DFT results

According to optB86b-vdW, monolayer ZrS2 on a polar monolayer of CuBiP2S6 (√3×√3 on 1×1 cells, rotated by 30°, the polar layer strained to fit, as the polar layer's dipole switches from away from ZrS2 to toward it) (remark: not checked against measurements) has a change in energy of -1.16 meV/Å², a change in the electrostatic potential step (vacuum above minus below) of 0.609 V, a change in the valence band offset (ZrS2's edge minus the polar layer's) of -0.309 eV and a change in the mean electrostatic potential at ZrS2's atoms relative to the polar layer's of 0.345 V. At the rev-vdW-DF2 level, monolayer MoSe2 on a polar monolayer of CuBiP2Se6 (2×2 on 1×1 cells, the polar layer strained to fit, as the polar layer's dipole switches from away from MoSe2 to toward it) (remark: not checked against measurements; sensitive to the choice of valence shells) shows a change in energy of -1.03 meV/Å². According to optB86b-vdW, a GaS monolayer on a polar CuBiP<sub>2</sub>S<sub>6</sub> monolayer ((√3×√3)R30° on (1×1) supercells, strain on the polar layer, polarization reversed from away from GaS to toward GaS) (remark: not checked against measurements) has a change in energy of -0.84 meV/Å², a change in the electrostatic potential step (vacuum above minus below) of 0.577 V and a change in the mean electrostatic potential at GaS's atoms relative to the polar layer's of 0.313 V. According to r2SCAN+rVV10, a vertical stack of monolayer WS<sub>2</sub> (top) and polar monolayer α-In<sub>2</sub>Se<sub>3</sub> (bottom) ((√7×√7)R19° on (2×2) supercells, strain on the polar layer, polarization reversed from away from WS<sub>2</sub> to toward WS<sub>2</sub>) (remark: not checked against measurements) has a change in energy of 0.97 meV/Å², a change in the electrostatic potential step (vacuum above minus below) of 2.371 V, a change in the conduction band offset (WS2's edge minus the polar layer's) of -1.067 eV and a change in the mean electrostatic potential at WS2's atoms relative to the polar layer's of 1.118 V. At the rev-vdW-DF2 level, monolayer PtS2 on a polar monolayer of α-In2Se3-type Ga2Te3 (2×2 on √3×√3 cells, rotated by 30°, the polar layer strained to fit, as the polar layer's dipole switches from away from PtS2 to toward it) (remark: not checked against measurements; rough, as the gap is nearly or fully closed; sensitive to the choice of valence shells) shows a change in energy of 1.02 meV/Å².